Calculated properties

(110)-oriented 180° domain boundary in polar orthorhombic HfO2, space group Pca2_1, with the tetragonal pattern reversed and the polar layers in register by r2SCAN+rVV10 -> mean bond length of Hf (inside a domain) 2.143 Å, mean bond length of Hf (at the wall) 2.143 Å, mean bond length of Hf (at the moving wall's transition state) 2.172 Å